Simulation summary

crystal & symmetry & functional & result \\
\hline
TiTaCu & P4/nmm, No. 129 & PBEsol & C33 244.5 GPa; C44 82.77 GPa; Poisson's ratio (Voigt–Reuss–Hill average) 0.320; longitudinal acoustic velocity (polycrystalline average) 4.836 km/s; vt (polycrystal) 2.490 km/s; ΘD (elastic) 335.5 K \\
HfTi4N4 & I4/m, No. 87 & PBEsol & C33 464.3 GPa; C44 127.6 GPa; Poisson's ratio (Voigt–Reuss–Hill average) 0.254; longitudinal acoustic velocity (polycrystalline average) 7.793 km/s; vt (polycrystal) 4.477 km/s; ΘD (elastic) 670.8 K \\
Rb2K2OBr2 & I4/mmm, No. 139 & PBEsol & C33 31.06 GPa; C44 4.71 GPa; Poisson's ratio (Voigt–Reuss–Hill average) 0.280; longitudinal acoustic velocity (polycrystalline average) 2.971 km/s; vt (polycrystal) 1.642 km/s; ΘD (elastic) 170.8 K \\
Ba2Ga3Ge & P6/mmm & PBEsol & C33 75.73 GPa; C44 32.35 GPa; max. Γ phonon freq. (computed cell) 224.8 cm^-1; energy of mixing ΔE_mix (reference states: BaGa2 and BaGe2, both in space group P6/mmm) -53.48 meV per atom; Poisson's ratio (Voigt–Reuss–Hill average) 0.186; longitudinal acoustic velocity (polycrystalline average) 3.997 km/s \\
V7Sn & I4/mmm, No. 139 & PBEsol & C33 267.4 GPa; C44 49.40 GPa; Poisson's ratio (Voigt–Reuss–Hill average) 0.358; longitudinal acoustic velocity (polycrystalline average) 6.064 km/s; vt (polycrystal) 2.850 km/s; ΘD (elastic) 397.2 K \\
TiNb3C2As2 & P3m1, No. 156 & PBEsol & C33 362.2 GPa; C44 184.7 GPa; Poisson's ratio (Voigt–Reuss–Hill average) 0.235; longitudinal acoustic velocity (polycrystalline average) 7.245 km/s; vt (polycrystal) 4.266 km/s; ΘD (elastic) 587.8 K \\
Bi2Sb4O8BrCl & I4/mmm & r²SCAN & C33 88.66 GPa; C44 22.61 GPa; Poisson's ratio (Voigt–Reuss–Hill average) 0.286; longitudinal acoustic velocity (polycrystalline average) 4.215 km/s; vt (polycrystal) 2.306 km/s; ΘD (elastic) 299.6 K \\
LaYCd6 & P4/mmm & r²SCAN & C33 77.58 GPa; C44 32.31 GPa; Poisson's ratio (Voigt–Reuss–Hill average) 0.332; longitudinal acoustic velocity (polycrystalline average) 3.416 km/s; vt (polycrystal) 1.714 km/s; ΘD (elastic) 198.8 K \\